{"formula": "Mo2CCl2", "sg": "P-3m1", "case": "(0001) surface", "xc": "r2SCAN+rVV10", "specific surface energy [J m-2]": 0.16}
{"formula": "(100) cubic InGaAs2 surface", "sg": "F-43m", "xc": "r2SCAN+rVV10", "specific surface energy [J m-2]": 0.91}
{"formula": "Mn3Pt7Au2", "sg": "C2221", "case": "(110) surface", "xc": "r2SCAN", "specific surface energy [J m-2]": 1.60}
{"formula": "(130) monoclinic NaAgMgZnGa2S6 surface", "sg": "C2", "xc": "r2SCAN", "specific surface energy [J m-2]": 0.42}
{"formula": "GeNb2MoS6", "sg": "P63/mcm", "case": "(0001) surface", "xc": "r2SCAN+rVV10", "specific surface energy [J m-2]": 0.29}
{"formula": "(11-22) hexagonal Y3Zr2Sn3 surface", "sg": "P6_3/mcm", "xc": "r2SCAN", "specific surface energy [J m-2]": 1.35}
{"formula": "(10-10) hexagonal AgAl3 surface", "sg": "P6_3/mmc", "xc": "r2SCAN+rVV10", "specific surface energy [J m-2]": 0.66}
{"formula": "TaFeSn", "sg": "F-43m", "case": "(110) surface", "xc": "r2SCAN", "specific surface energy [J m-2]": 2.00}
{"formula": "(0001) trigonal Zr21Si6C6N22 surface", "sg": "P-3m1", "xc": "r2SCAN", "specific surface energy [J m-2]": 3.06}
{"formula": "(11-21) hexagonal YNi2Zn3 surface", "sg": "P6/mmm", "case": "ISPIN = 1", "xc": "PBEsol", "specific surface energy [J m-2]": 1.57}
{"formula": "(120) orthorhombic In18MoN20 surface", "sg": "Pmn2_1", "xc": "r2SCAN", "specific surface energy [J m-2]": 1.37}
{"formula": "(10-14) rhombohedral RbDySe2 surface", "sg": "R-3m", "xc": "r2SCAN+rVV10", "specific surface energy [J m-2]": 0.47}
{"formula": "(130) orthorhombic W3IrB3 surface", "sg": "Cmcm", "xc": "r2SCAN", "specific surface energy [J m-2]": 2.49}
{"formula": "LaOs2B2", "sg": "Fddd", "case": "(111) surface", "xc": "r2SCAN", "specific surface energy [J m-2]": 1.70}
{"formula": "(112) tetragonal AgCuZnSnTe4 surface", "sg": "I-4", "xc": "r2SCAN+rVV10", "specific surface energy [J m-2]": 0.47}
{"formula": "(101) monoclinic Mg4Sc5In3S16 surface", "sg": "P2", "xc": "r2SCAN+rVV10", "specific surface energy [J m-2]": 1.05}